Calculated properties

## full-Heusler VCo$_{2}$Sn, (110) surface, 8.4 Å film
GGA-PBEsol results
WF: 4.57 eV

## orthorhombic W$_{2}$MoSi$_{6}$ (C222, #21), (001) surface, 13.2 Å film
r2SCAN+rVV10 results
WF: 4.29 eV

## monoclinic CrPAs (C2/m, #12), (100) surface, 10.9 Å film
r²SCAN results
WF: 4.70 eV

## SiSSe, P$_{Se}$ in a sheet, 1 in 12
PBE+D3(BJ) results
remark: doubtful
WF: 5.65 eV

## NbP (I41md), (110) surface, 3.5 Å film
HSE results
WF: 4.24 eV

## tetragonal Ti$_{2}$CN (P4/mmm, #123), (110) surface, 10.7 Å film
r²SCAN results
WF: 3.39 eV

## monoclinic CoMoS$_{2}$Se$_{2}$ (Cm, #8), 2D form, 1 layer
r2SCAN+rVV10 results
WF: 5.22 eV

## orthorhombic TaNbN$_{2}$ (Imm2, #44), (100) surface, 5.9 Å film
GGA-PBEsol results
WF: 4.26 eV

## hexagonal TiMoN$_{2}$ (P$\bar{6}$m2, #187), (11$\bar{2}$0) surface, 5.7 Å film
LDA results
WF: 3.96 eV

## NiAs-type CrSb, (10$\bar{1}$0) surface, 13.7 Å film
GGA-PBE results
WF: 4.76 eV

## monoclinic TiPdSi$_{2}$ (P2$_{1}$/m, #11), (010) surface, 7.0 Å film
GGA-PBEsol results
WF: 4.55 eV

## orthorhombic Ni$_{3}$Pd (Pmmn, #59), (100) surface, 4.2 Å film
GGA-PBE results
WF: 5.02 eV

## rhombohedral Ta$_{2}$SiS$_{2}$ (R$\bar{3}$m, #166), 2D form, 2 layers
PBE+D3(BJ) results
WF: 5.04 eV

## orthorhombic NbTi (Cmmm, #65), (100) surface, 6.4 Å film
GGA-PBEsol results
WF: 3.56 eV

## hexagonal NiCu (P$\bar{6}$m2, #187), (11$\bar{2}$0) surface, 4.9 Å film
GGA-PBEsol results
WF: 4.60 eV

## monoclinic TiMoS$_{4}$ (Pm, #6), 2D form, 2 layers
LDA results
WF: 6.29 eV

## monoclinic Ti$_{5}$VC$_{6}$ (C2/m, #12), (010) surface, 4.5 Å film
GGA-PBE results
WF: 3.54 eV

## Fe2Co (Fmmm), (100) surface, 5.6 Å film
LDA results
WF: 3.95 eV